Simulation summary

Task: estimate the LAK ΔSCF on r²SCAN geometries result for a Ti atom (bonded to 2 O at 1.85 to 2.20 Å and 4 N at 2.07 to 2.15 Å; bonded to the added O; in the electrode's outer plane) at O on N's site (in the electrode's outer plane) in a stack of TiN(001)/a-HfO2/TiN(001) stack with 5.2 extra O atoms per nm² (remark: atoms' shifts narrowly missed their lab check; one small model of the interface; the stack has a lower, rebuilt form).
Answer: change in the same atom's Ti 2p binding energy on introducing the defect 0.02 eV

Task: estimate the PBEsol ΔSCF on r²SCAN geometries result for fluorine incorporated on the oxygen sublattice in anatase titanium dioxide (charge +1, atom: Ti with 5 O at 1.87 to 1.94 Å and 1 F at 2.20 Å, 2.2 Å from the defect) (remark: such values missed their lab check, which had only other elements).
Answer: binding-energy shift of the Ti 2p photoemission peak from its position in the defect-free material 0.17 eV

Task: estimate the r²SCAN ΔSCF result for a Ti atom (bonded to 3 O at 1.78 to 2.32 Å and 2 N at 1.94 to 2.05 Å; 1.7 Å from the defect's centre; 0.8 Å outside the electrode's outer plane) at a Ti vacancy (in the electrode's outer plane) in a stack of m-ZrO2(010) with TiN(001) top and bottom electrodes and 5.5 additional O atoms per nm² (remark: atoms' shifts narrowly missed their lab check; one small model of the interface; includes a wider rearrangement of the stack; atoms move off their sites).
Answer: change in the same atom's Ti 2p binding energy on introducing the defect 0.50 eV

Task: estimate the r²SCAN ΔSCF result for a Ti atom (bonded to 2 C at 2.02 Å, 1 O at 2.05 Å and 2 Al at 2.83 to 2.91 Å; bonded to the added O; 2.2 Å into the electrode from the electrode's outer plane) at interstitial O (4.1 Å into the electrode from the electrode's outer plane) in a stack of monoclinic HfO2(001) between Ti3AlC(001) electrodes (remark: atoms' shifts narrowly missed their lab check; one small model of the interface; the stack's own moments are left out).
Answer: change in the same atom's Ti 2p binding energy on introducing the defect 0.29 eV

Task: estimate the PBEsol ΔSCF on r²SCAN geometries result for titanium at an interstitial site in monoclinic hafnium oxide (space group #14) (charge +2, atom: Ti with 6 O at 1.93 to 2.50 Å and 2 Hf at 2.53 Å, part of the defect) (remark: such values missed their lab check, which had only other elements; the ground state's spin is unsure).
Answer: Ti 2p XPS chemical shift vs. Ti on the Hf site (q = 0) -2.28 eV

Q: What does PBEsol ΔSCF on r²SCAN geometries give for a defect pair of hydrogen at an interstitial site and titanium incorporated on the aluminum sublattice in wurtzite aluminum nitride (charge 0, atom: Ti with 1 H at 1.72 Å and 4 N at 1.94 to 2.05 Å, part of the defect) (remark: such values missed their lab check, which had only other elements)?
A: The Ti 2p XPS chemical shift vs. Ti on the Al site (q = +1) is -0.80 eV.

Q: What does HSE06 ΔSCF on r²SCAN geometries give for fluorine incorporated on the oxygen sublattice in tetragonal strontium titanate (space group #140) (charge +1, on the O site with 2 Ti at 1.96 Å and 4 Sr at 2.67 to 2.85 Å, atom: Ti with 5 O at 1.81 to 1.98 Å and 1 F at 2.11 Å, 2.1 Å from the defect) (remark: such values missed their lab check, which had only other elements)?
A: The binding-energy shift of the Ti 2p photoemission peak from its position in the defect-free material is -0.06 eV.

Task: estimate the PBEsol ΔSCF on r²SCAN geometries result for a Ti atom (bonded to 1 O at 1.78 Å and 5 N at 2.08 to 2.38 Å; bonded to the added O; 0.3 Å outside the electrode's outer plane) at interstitial O (2.0 Å into the amorphous SiO2 from the electrode's outer plane) in a stack of TiN(001)/a-SiO2/TiN(001) stack with 1.7 extra O atoms per nm² (remark: atoms' shifts narrowly missed their lab check; one small model of the interface).
Answer: change in the same atom's Ti 2p binding energy on introducing the defect 0.70 eV, initial-state part of the defect-induced Ti 2p BE shift (same atom, with vs. without the defect) 0.34 eV and core-hole screening contribution to the Ti 2p shift with respect to the same atom in the absence of the defect 0.36 eV